Simulation summary

We ran r²SCAN with semicore states on an O atom (bonded to 1 In and 3 Zn at 1.96 to 2.34 Å) in indium zinc oxide (amorphous, 1 In per 3 Zn) (defect-free, quenched sample 4) (remark: such values missed their lab check; a learned potential made the glass) and found that its quadrupole coupling C_Q of ¹⁷O is 3.04 MHz.
We ran r²SCAN+rVV10//rev-vdW-DF2 on the reaction TaCl* → Ta* + Cl* on N-terminated ε-TaN(10-11) (remark: the same calculation in rev-vdW-DF2 missed its lab check) and found that its activation barrier from the adsorbed reactant is 0.79 eV.
We ran r²SCAN+rVV10 on the band of the C-Si stretch of SiH3 bonded to C (mixed with the motion of the slab's own bonds; one mode per cell) at the reacting site after the step SiH4(g) → SiH3* + H* (at two bonded surface atoms (bare Si and bare C)) on SiC(11-20) (4H polytype, otherwise H-capped) (1.1 nm² cell) (remark: the product may have lower forms) and found that its harmonic wavenumber is 767 cm-1.
We ran rev-vdW-DF2 on the reaction Ir(acac)(CO)2* + O* → Ir(acac)(CO)* + CO2* on Ir(111) (acac: acetylacetonate) (remark: this method puts whole depositions too far uphill) and found that its reaction energy (each species adsorbed separately) is 0.73 eV.
When ZrPd2 (I4/mmm) (r2SCAN structure) is calculated with PBEsol + Boltzmann transport with a constant mean free path (remark: the same calculation in r2SCAN missed its lab check; the lattice has imaginary phonons at 295 K in one or more functionals; the mean Hall coefficient's sign depends on the scattering that is assumed; so anisotropic that a polycrystal's value can lie far from the mean), the ordinary weak-field Hall coefficient at 295 K (negative if electron-like) (field along a) is -0.419 ×10⁻¹⁰ m³/C, the ordinary weak-field Hall coefficient at 295 K (negative if electron-like) (field along c) is 2.14 ×10⁻¹⁰ m³/C and the ordinary weak-field Hall coefficient at 295 K (negative if electron-like) (averaged over directions) is 0.434 ×10⁻¹⁰ m³/C.
We ran optB88-vdW//rev-vdW-DF2 on the reaction Ru(dmbd)(CO)3* + O* → Ru(dmbd)(CO)2* + CO2* on Ru(0001) precovered with 7.5 O per nm² (1.59 nm² cell, dmbd: 2,3-dimethylbutadiene) (remark: the same calculation in rev-vdW-DF2 missed its lab check on clean surfaces' barriers; the barrier may be too high, as the path starts above the reactants' lowest state; only an estimate, as no saddle converged; the clean surface's cell may differ in width; the clean surface's value is doubtful) and found that its energy of the transition state less that on the clean surface, both relative to the gas is 3.08 eV.
When the reaction O-H* + Mo(MeCp)(CO)2(NO) → O-Mo(CO)2(NO)* + MeCpH (Mo(MeCp)(CO)2(NO) = dicarbonyl(methylcyclopentadienyl)(nitrosyl)molybdenum) at a full inhibitor layer of aniline (bound by aniline + OH* → C6H6N* + H2O; 4.5 per nm²), less one molecule per cell, on amorphous Al2O3 with 7.2 OH per nm² (1.11 nm² cell, gas at 10 Pa) is calculated with transition-state theory on HSE06-D3(BJ)//r²SCAN+rVV10 (remark: not checked against measurements; from a constrained structure, not a true saddle; one patch of a glass that a learned potential made; the final products' energy is unknown; the slab has a lower form; with estimated vibrations), the log10 of the net rate per site in s⁻¹, ignoring competing reactions (150 °C) is -53.3, the log10 of the net rate per site in s⁻¹, ignoring competing reactions (250 °C) is -43.5 and the log10 of the net rate per site in s⁻¹, ignoring competing reactions (350 °C) is -36.9.
We ran PBEsol on rescaled r²SCAN geometries on a free-standing (110) slab, 0.45 nm thick, of WSi2 (tungsten disilicide) (I4/mmm) (2 atomic layers, 300 K, current along [1-10]) (remark: not checked against measurements) and found that its ballistic conductance per width (Fermi level shifted by -0.2 eV) is 3.75 G₀/nm, its ballistic conductance per width (Fermi level shifted by -0.1 eV) is 2.84 G₀/nm, its ballistic conductance per width (Fermi level shifted by +0.1 eV) is 5.14 G₀/nm and its ballistic conductance per width (Fermi level shifted by +0.2 eV) is 4.68 G₀/nm.
When gaseous GeCl2(OMe) (name: dichloro(methoxo)germanium) is calculated with ωB97M-V without VV10//ωB97X-D3(BJ), the dipole moment is 2.35 D.
We ran B2GP-PLYP-D3(BJ)//ωB97X-D3(BJ) on the reaction CFCl2Br(g) + e⁻ → CFClBr(g) + Cl⁻(g) (remark: not checked against measurements) and found that its thermochemical threshold energy at 0 K is -0.42 eV.
We ran optB88-vdW//rev-vdW-DF2 on the reaction Ru(Me-amd)2* → Ru(Me-amd)* + Me-amd* on Ru/Si-terminated CsCl-type RuSi(110) (Me-amd: N,N'-dimethylacetamidinate) (remark: the same calculation in rev-vdW-DF2 missed its lab check; the barrier may be far too high, as the path may not begin at the reactant's lowest pose) and found that its activation barrier from the adsorbed reactant is 1.04 eV.
We ran transition-state theory on optB88-vdW//r²SCAN+rVV10 on the reaction O-H* + Mo(MeCp)(CO)2(NO) → O-Mo(CO)2(NO)* + MeCpH (Mo(MeCp)(CO)2(NO) = dicarbonyl(methylcyclopentadienyl)(nitrosyl)molybdenum) on amorphous TiO2 film surface with an areal OH density of 4.1/nm² (1.46 nm² cell, gas at 10 Pa) (remark: not checked against measurements; one patch of a glass that a learned potential made) and found that its Arrhenius activation energy of desorption of the gaseous product (250 °C) is 1.10 eV and its log10 of the rate constant of desorption of the gaseous product in s⁻¹ (250 °C) is 6.7.
When a single Mo adatom on Cu(111) with Zn in a quarter of its top layer is calculated with transition-state theory on RPBE with r²SCAN+rVV10's prefactor (remark: not checked against measurements; the added element's arrangement is assumed), the rate per path of hopping in the easiest direction (25 °C) is 1.2e+09 s⁻¹, the rate per path of hopping in the easiest direction (100 °C) is 4.8e+09 s⁻¹, the rate per path of hopping in the easiest direction (250 °C) is 2.4e+10 s⁻¹ and the rate per path of hopping in the easiest direction (400 °C) is 5.9e+10 s⁻¹.
We ran LC-ωPBE-D3(BJ)/SMD//B3LYP-D4 on the oxidation of the Si–Si bond in the silicon cluster model Si(OH)3-SiH3 by ClO⁻ in aqueous solution (3 further explicit waters, etchant at 1 mol/L, one-step oxidation) (remark: this method missed its lab check; the change with temperature is unreliable) and found that its log10 of the Eyring rate per bond in s⁻¹ (80 °C, 1 mol/L of etchant) is 4.8.
When polar orthorhombic HfO2 (space group Pca2_1) with 3.12% of the cations replaced by La and 3.12% by Ta (stress-free, one quasi-random Hf30LaTaO64 cell, uniform polarization reversal through the tetragonal structure) is calculated with LDA (remark: the same calculation in r2SCAN+rVV10 missed its lab check; real films switch at far lower fields), the intrinsic coercive field from the path's steepest slope (forward) is 17.0 MV/cm and the intrinsic coercive field from the path's steepest slope (backward) is 17.1 MV/cm.
When polar orthorhombic (Pca21) HfO2 with Zr on 25% of the cation sites, with the dopants filling adjacent cation planes in turn, normal to the polar phase's a axis (stress-free, Hf24Zr8O64 cell) is calculated with PBEsol (remark: not checked against measurements), the mean optical permittivity is 5.23.
When the gas-phase dissociative ionization e⁻ + AlH(SiMe3) → Al(SiMe3) + H⁺ + 2 e⁻ is calculated with ωB97M-V//ωB97X-D3(BJ) (remark: not checked against measurements), the thermochemical threshold energy at 0 K is 15.67 eV.
When a Cl atom (bonded to Ti, and to 2 Rh of the surface; one of 2 alike) of intact adsorbed TiCl4 on pristine rhodium (111) substrate (coverage 1.01 per nm²) is calculated with r²SCAN on r²SCAN+rVV10 geometries, the Bader charge of Cl (ground state) is -0.54 e, the Bader charge of Cl (with the core hole, counting its charge) is -0.05 e and the adsorbate's gain of Bader electrons with the core hole (which overstates the charge transfer) is 0.62.
We ran B3LYP-D4/C-PCM on the third transition state in the aqueous cleavage of the B-O bond of B(OH)2-OB(OH)2 (a cluster model of B2O3) by water (3 further explicit waters, in pure water, associative path; at this point: H transfer) and found that its B-O distance (bond to the leaving group) is 1.588 Å and its magnitude of the imaginary frequency is 504 cm-1.
When the gas-phase dissociation SnMe2Et → SnMeEt + CH3 is calculated with PBE0-D3(BJ)//ωB97X-D3(BJ) (remark: not checked against measurements), the bond dissociation energy at 0 K is 1.70 eV.
When W_n (n = 2) on an α-cristobalite SiO2(101) slab carrying 4.9 surface NH2 groups/nm² (unreacted with the surface) is calculated with r²SCAN+rVV10 (remark: this method missed its lab check; rests on an intact structure that is metastable against reacting with the surface; the surface is metastable, as it has a lower form; the flat form isn't level), the energy of the heaped or upright form less the flat-lying form is -0.01 eV.
We ran optB88-vdW//r²SCAN+rVV10 on the reaction OH* + BuSH → SBu* + H2O (BuSH = butanethiol) on hydroxylated hexagonal La2O3(0001), with 10.0 OH per nm² (1.20 nm² cell) (remark: not checked against measurements; the slab has a lower form; the surface has many forms, and lower ones may exist) and found that its reaction energy (from the separated reactants to the adsorbed products) is -1.06 eV, its reaction energy (from the separated reactants to the separated products) is -0.27 eV and its desorption energy of the gaseous product is 0.79 eV.
When a surface Hf atom (bonded to 6 O, and to O of the adsorbate; 1.9 Å below the adsorbate-free surface's top heavy atom; one of 2 alike) beside the adsorbed product of the step Mo(CO)6 → Mo(CO)5* + CO on (-111)-oriented monoclinic HfO2 after surface hydroxylation (2.3 × 10¹⁴ terminal and 2.3 × 10¹⁴ bridging OH groups/cm²) (coverage 0.76 per nm²) is calculated with PBEsol ΔSCF on r²SCAN+rVV10 geometries (remark: its lab check passed, but had no case like this; its calibration, in a metal, may not carry over; the product may have lower forms; less sure for a transition metal in a compound), the core-level Hf 4f7/2 binding energy (from the vacuum level of the adsorbate-free surface, calibrated to one measured line) is 21.14 eV.
When an H on metal at an O vacancy holding one H (charge -1; with two electrons trapped on metals) in gallium zinc oxide (amorphous, 1 Ga per 2 Zn) is calculated with HSE06 on r²SCAN geometries (remark: such values missed their lab check, which had only other elements; a learned potential made the glass; some sites may ionize in a larger cell; some sites include a lasting rearrangement of the glass; most sites are probably less stable than at charge +1), the size of the quadrupole coupling C_Q of ²H (mean over 5 sites) is 0.072 MHz, the size of the quadrupole coupling C_Q of ²H (lowest of 5 sites) is 0.052 MHz, the size of the quadrupole coupling C_Q of ²H (highest of 5 sites) is 0.092 MHz and the scatter (1σ) of the size of the quadrupole coupling C_Q of ²H (over 5 sites) is 0.019 MHz.
We ran r2SCAN on Ir on In's site in zinc-blende InP (F-43m) (net spin 1 μB at charge +1 and 2 μB at charge 0) (remark: the spin is unsure; such values missed their lab check) and found that its relaxation energy (charge +1, from the geometry of charge 0) is 0.14 eV, its Huang Rhys factor (charge +1, from the geometry of charge 0) is 9.5, its effective phonon energy (charge +1, along the +1/0 configuration coordinate) is 13 meV, its relaxation energy (charge 0, from the geometry of charge +1) is 0.15 eV, its Huang Rhys factor (charge 0, from the geometry of charge +1) is 9.6 and its effective phonon energy (charge 0, along the +1/0 configuration coordinate) is 13 meV.
We ran r²SCAN+rVV10 on a full inhibitor layer of acetone (bound by acetone → C3H5O* + ½ H2) on bare Mo(110) (1.54 nm² cell, 4.6 molecules per nm²) (remark: this method missed its lab check on layers' densities and losses) and found that its mean reaction energy per molecule is -1.77 eV and its reaction energy of putting back the most weakly held molecule is -1.31 eV.
When a V_As center in GaAs (gallium arsenide) (net spin 1 μB at charge 0 and 0 μB at charge -1) is calculated with r2SCAN (remark: one charge is never the lowest (negative U); from an extrapolated curve; such values missed their lab check), the relaxation energy (charge 0, from the geometry of charge -1) is 0.37 eV.
When H_i–Si_Ga in GaP (gallium phosphide) (in its lowest form at each charge) is calculated with r2SCAN (remark: the pair may not be bound; not checked against measurements), the transition level above valence band (+2/0) is 0.31 eV, the pressure coefficient of the transition level's height above the valence band (+2/0) is -36 meV/GPa and the pressure coefficient of the transition level's depth below the conduction band (+2/0) is 17 meV/GPa.
When the gas-phase dissociative ionization e⁻ + WCl4 → WCl3 + Cl⁺ + 2 e⁻ is calculated with CCSD(T)//ωB97X-D3(BJ) (remark: not checked against measurements), the thermochemical threshold energy at 0 K is 16.64 eV.
We ran ωB97M-V/SMD//B3LYP-D4 with no outer waters on aqueous [La(OH)(H2O)7]²⁺ (dodecahedral, singlet) and found that its intrinsic atomic orbital charge on La is 1.71 e, its mean intrinsic atomic orbital charge per water ligand is 0.13 e, its intrinsic atomic orbital charge on the hydroxide ligand is -0.64 e and its intrinsic atomic orbital charge on the most positive H is 0.427 e.
We ran HSE06 on r²SCAN+rVV10 geometries on As_N at the 180° (10-10) domain wall in wurtzite AlN (the zigzag inversion boundary IDB*, charge 0, one defect per 93 Å² of wall, wall moving held flat) (remark: not checked against measurements) and found that its barrier for the wall to step through the defect (easier direction) is 3.274 eV, its barrier for the wall to step through the defect (harder direction) is 3.293 eV, its highest overall climb for the wall to pass the defect (easier direction) is 3.417 eV, its highest overall climb for the wall to pass the defect (harder direction) is 3.455 eV and its barrier for the same area of wall without the defect is 3.071 eV.
We ran CCSD(T)//ωB97X-D3(BJ) on the gas-phase dipolar dissociation e⁻ + WO → W⁺ + O⁻ + e⁻ (remark: not checked against measurements; some of this molecule's thresholds have a large triples correction; includes a large, rough spin-orbit shift; a ground state's spin is unsure) and found that its thermochemical threshold energy at 0 K is 13.65 eV.